compound  symmetry  case  method  remark  result
reconstructed fluorinated rutile TiO2(110) surface with terminal and bridging F, after adsorption of 1.7 HF/nm²  -  reaction HF(g) → HF(surface, split or whole), 1.15 nm² slab cell  rev-vdW-DF2//r2SCAN+rVV10  not checked against measurements; a rebuilt layer, which a real surface needn't reach; sensitive to the slab's thickness  average reaction energy from zero to this coverage -0.84 eV; mean energy of reaction for raising the coverage from 0.9 per nm² to this value -0.84 eV
isolated Co⁰–Ag⁰ atom pair  -  lowest-energy spin-unrestricted solution found  scalar-relativistic r2SCAN  -  twice the total spin projection (2S_z) at 1.6 Å 2; twice the total spin projection (2S_z) at 1.8 Å 2; twice the total spin projection (2S_z) at 2 Å 2; twice the total spin projection (2S_z) at 2.2 Å 2
HF-adsorbed a-HfO2 (15.1 HF/nm², initially bare surface)  -  removal of one surface atom as HfF4(g), 1.20 nm² slab cell  r2SCAN+rVV10  not checked against measurements; a rebuilt layer, which a real surface needn't reach; an upper bound; one patch of a glass that a learned potential made  energy required for removal at the least strongly held site found, any ligands being taken from the surface 3.11 eV
isolated La⁰–Lu⁰ atom pair  -  lowest state found, E(AB) − E(A) − E(B)  scalar-relativistic PBE0  not checked against measurements  energy relative to the separated atoms at R = 0.4 Å 8487.0 eV; energy relative to the separated atoms at R = 0.45 Å 5836.5 eV; energy relative to the separated atoms at R = 0.5 Å 4149.3 eV; energy relative to the separated atoms at R = 0.6 Å 2248.5 eV; energy relative to the separated atoms at R = 0.7 Å 1273.8 eV; energy relative to the separated atoms at R = 0.8 Å 752.2 eV
the reaction Mo(acac)* → Mo* + acac* on Mo(321)  -  acac: acetylacetonate  optB88-vdW//rev-vdW-DF2  this method puts whole depositions too far uphill  reaction energy with each species adsorbed separately -0.02 eV
F on O's site in amorphous In-Zn oxide (In:Zn = 2:1)  -  at an O site originally bonded to Zn at 1.98 Å, In at 2.12 Å, In at 2.12 Å, In at 2.59 Å  HISS  a learned potential made the glass; not checked against measurements; one site in one model  energy of reaction of ½F2 with the oxygen vacancy of charge 0 to give a filled site of charge +1 (Fermi level at the bottom of the conduction band, negative if energetically favourable) -6.09 eV; energy of reaction of ½F2 with the oxygen vacancy of charge +2 to give a filled site of charge +1 (Fermi level at the bottom of the conduction band, negative if energetically favourable) -5.04 eV
GaN(0001) with every outermost Ga singly capped (OH:H2O = 3:1), after adsorptive uptake of 1.9 HCl nm⁻²  -  1.05 nm² slab cell  RPBE//r2SCAN+rVV10  a rebuilt layer, which a real surface needn't reach; the polar slab has an unscreened field; the starting surface has a lower form  vacuum level shift relative to the unmodified surface, referenced to the electrostatic potential deep in the slab 0.59 eV
gas-phase reaction TiCl3I → TiCl2I + Cl  -  -  a collision-limit estimate on CCSD(T)//PBE0-D3(BJ)  not checked against measurements  log₁₀ of the upper-bound high-pressure-limit rate coefficient in s⁻¹ at 200 °C -24.3; log₁₀ of the upper-bound high-pressure-limit rate coefficient in s⁻¹ at 300 °C -17.1; log₁₀ of the upper-bound high-pressure-limit rate coefficient in s⁻¹ at 400 °C -12.0
gas-phase reaction Hf(MeCp)Et3 → Hf(MeCp)HEt2 + C2H4  -  -  transition-state theory on PBE0-D3(BJ)//ωB97M-V  not checked against measurements; the saddle lies below the separated products  log10 of the high-pressure-limit unimolecular rate constant k∞ in s⁻¹ at 200 °C -1.4; log10 of the high-pressure-limit unimolecular rate constant k∞ in s⁻¹ at 300 °C 1.0; log10 of the high-pressure-limit unimolecular rate constant k∞ in s⁻¹ at 400 °C 2.7
one nickel atom on an unsupported, defect-free monolayer of 1H-WS2  -  -  RPBE on r2SCAN+rVV10 geometries  not checked against measurements  energy barrier for passing through the monolayer from the landing site 4.21 eV
ZrSi2  Cmcm  (110) slab, outer planes as cut: Si/Si/Zr/Zr at depths of 0.0/0.7/1.2/2.0 Å, axes: 3.7 × 14.8 × 3.7 Å  RPBE//rev-vdW-DF2  not checked against measurements  surface energy γ 2.05 J/m2
intermediate in the aqueous cleavage of the In-N bond of [In(OH)3-NH2]⁻ (a cluster model of InN in an alkali) by HCl  -  3 further explicit waters, etchant at 1 mol/L, its parts already together, a path on which the metal first binds the new group; at this point: with the bond whole and a new group other than water on the metal  B3LYP-D4/C-PCM  -  In–N_LG distance (LG: leaving group) 2.308 Å; In–Cl bond distance (new bond) 2.547 Å; ∠(new bond, bond to LG) 178 degrees
the reaction CH3CH2CH* → CH3CH2C* + H* on Ru(10-15)  -  -  harmonic transition-state theory on optB88-vdW//rev-vdW-DF2  the same calculation in rev-vdW-DF2 missed its lab check on barriers  log₁₀ of the forward rate constant kf (s⁻¹) at 200 °C 11.1; log₁₀ of the forward rate constant kf (s⁻¹) at 300 °C 11.4; log₁₀ of the forward rate constant kf (s⁻¹) at 400 °C 11.6; log10 of the backward rate constant in site⁻¹ s⁻¹ at 300 °C and unit coverages 5.9
isolated Be⁰–Nb⁰ atom pair  -  lowest state found, E(AB) − E(A) − E(B)  scalar-relativistic r2SCAN  not checked against measurements  energy relative to the separated atoms at R = 1.4 Å 6.105 eV; energy relative to the separated atoms at R = 1.5 Å 4.068 eV; energy relative to the separated atoms at R = 1.6 Å 2.478 eV; energy relative to the separated atoms at R = 1.8 Å 0.402 eV; energy relative to the separated atoms at R = 2 Å -0.692 eV; energy relative to the separated atoms at R = 2.2 Å -1.082 eV
α-cristobalite SiO2(101) with 4.9 F per nm²  -  Cl atom (bonded to Hf; one of 4 alike) of intact adsorbed HfCl4, coverage 0.61 per nm²  PBEsol ΔSCF on r2SCAN+rVV10 geometries  not checked against measurements  Cl 2p3/2 binding energy shift relative to Cl bonded to Hf in gas-phase HfCl4 -0.82 eV
gaseous Zr(NH2)⁺  -  triplet, cation of: amidozirconium  ωB97X-D3(BJ)  -  Zr partial atomic charge (Hirshfeld) 1.00 e; Hirshfeld charge of the amido ligand 0.00 e; net Hirshfeld spin population at the Zr site 1.98; Hirshfeld spin on NH2 0.02